Formula  Case  Method  Remark  d_min(Hf_ads-Si_surf) [Å]  d_min(N_ads-Si_surf) [Å]  Largest Δr(Hf–N) upon adsorption [Å]  Largest Δr(Hf–C) upon adsorption [Å]  Largest Δr(C–N) upon adsorption [Å]
HfCp(NMe2)3 adsorbed on bare Si(100), with buckled dimers (p(2×2))  coverage 0.85 per nm², intact  r2SCAN+rVV10  partly dissociated, with a bond stretched by over 18%  2.98  1.86  0.465  0.068  0.037